First-principles data

Q: What does G0W0@ωB97X-D3(BJ)//ωB97X-D3(BJ) give for gaseous SbEt3 (name: triethylantimony) (remark: not checked against measurements)?
A: The electron binding energy of occupied level 14, numbered downward from the highest with degenerate levels taken together is 23.8 eV and the electron binding energy of occupied level 15, numbered downward from the highest with degenerate levels taken together is 24.3 eV.